Simulation summary

| Formula | Case | Theory | Remark | Result |
|---|---|---|---|---|
| N DB with three Ga back bonds near the SiO2/(1-100) GaN interface | d_int = 1.0 Å (in GaN, from interface #1) | DFT-HSE06 | one site in one model; this method failed its lab check on Si and SiC | defect transition level (0/-1) above E_V of GaN 1.41 eV |
| missing O atom near the interface of an Al2O3 film on GaN(0001) | N-face (000-1) GaN/a-Al2O3 interface 2, site 1.1 Å into the Al2O3, bonded to 3 Al | TASK | one site in one model; the glass itself may hold the carrier; a nearby site is lower; a lower state of another sort isn't counted; a lower structure may be missing; the same calculation in HSE06 missed its lab check | defect transition level (+2/+1) above E_V of GaN 0.59 eV |